compound; case; theory; remark; infrared intensity (per cell, field normal to the surface) [km/mol]
α-cristobalite SiO2(101) with a single-silanol density of 4.9 nm⁻²; band of the bend of OH bonded to Hf (one mode per cell) at the reacting site after the step O-Hf(OMe)3* + H2O → O-Hf(OH)(OMe)2* + MeOH (earlier: Hf(OMe)4 monomer binds at O-H and loses OMe as MeOH), supercell cross-section 1.6 nm²; DFT-PBEsol; "not checked against measurements; the product may have lower forms; less sure, as it couples to atoms that were held"; 5.9